Calculated properties

Formula; System; Functional; Remark; Quadrupole interaction constant C_Q of the ⁷¹Ga nucleus [MHz]; Quadrupolar asymmetry parameter ηQ
amorphous InGaZnO4 of low density (5.24 g/cm³); "Ga atom (bonded to 4 O; 2.25 Å from the defect) at an O vacancy (charge +2; the missing O was bonded to 2 Ga and 1 Zn; nearest metals Ga at 2.2 Å, Zn at 2.3 Å, Ga at 2.6 Å, Zn at 3.0 Å and Ga at 3.3 Å)"; r2SCAN; "such values missed their lab check; a learned potential made the glass; the structure isn't a minimum in HSE06; includes a lasting rearrangement of the glass"; 19.2; 0.61